First-principles data

A Zn atom (bonded to 4 O; 2.44 Å from the defect) at interstitial H (charge +1; as a hydroxyl; nearest metals Zn at 2.3 Å, Zn at 2.4 Å, Zn at 2.4 Å, Ga at 2.6 Å and Zn at 3.1 Å) in amorphous Ga-Zn oxide (Ga:Zn = 1:5) was studied in LAK on r²SCAN geometries (remark: such values missed their lab check; a learned potential made the glass; includes a lasting rearrangement of the glass), where its zinc-67 quadrupolar coupling C_Q equals -27.1 MHz.

Within HSE06 on r²SCAN geometries, a Zn atom (with a share of the trapped electrons; neighbours O at 1.93, 2.05 and 2.25 Å; nearest metal Zn at 2.44 Å; 1.53 Å from the defect) at an O vacancy (charge 0; the missing O was bonded to 1 In and 3 Zn; nearest metals Zn at 1.5 Å, Zn at 2.0 Å, Zn at 2.4 Å, In at 2.5 Å and Zn at 3.1 Å) in amorphous oxide of In and Zn in the atomic ratio 1:5 (remark: such values missed their lab check; a learned potential made the glass; the sign means little, as η is near 1) is found to have a zinc-67 quadrupolar coupling C_Q of 24.3 MHz and an EFG tensor asymmetry of 0.99.

A Zn atom (bonded to 4 O; 3.70 Å from the defect) at an O vacancy with one H 2.7 Å away (charge -1; as H on metal; the missing O was bonded to 1 In and 3 Zn; the metals nearest to the vacant site are Zn at 1.6 Å, Zn at 1.8 Å, In at 2.0 Å, Zn at 2.2 Å and Zn at 3.1 Å) in a-In–Ga–Zn–O with cation ratio In:Ga:Zn = 5:1:6 was studied in LAK on r²SCAN geometries (remark: such values missed their lab check; a learned potential made the glass; it may ionize in a larger cell; metals trap two of the electrons, and in HSE06 such forms are almost never as stable as charge +1; the sign means little, as η is near 1), where its zinc-67 quadrupolar coupling C_Q equals -18.7 MHz.

A Zn atom (bonded to 4 O at 1.94 to 2.02 Å) in amorphous oxide of Ga and Zn in the atomic ratio 1:2 (defect-free, melt-quenched sample 3) was studied in HSE06 on r²SCAN geometries (remark: such values missed their lab check; a learned potential made the glass; the sign means little, as η is near 1), where its zinc-67 quadrupolar coupling C_Q equals -20.3 MHz.

Within r2SCAN meta-GGA, a Zn atom (bonded to 4 O at 1.99 to 2.10 Å) in amorphous oxide of In and Zn in the atomic ratio 1:2 (defect-free, melt-quenched sample 6) (remark: such values missed their lab check; a learned potential made the glass) is found to have a zinc-67 quadrupolar coupling C_Q of 15.4 MHz and an EFG tensor asymmetry of 0.13.